Computed values

Formula; Symmetry; Case; Functional; Remark; Surface energy [J/m²]; measured
rutile TiO2; P42/mnm; (110) surface, 6.5 Å film; PBEsol+U; doubtful: it includes the strain energy of another functional's geometry; 0.70; TiO2 (rutile, P42/mnm): mean surface energy 2.2 J/m² (anhydrous surface)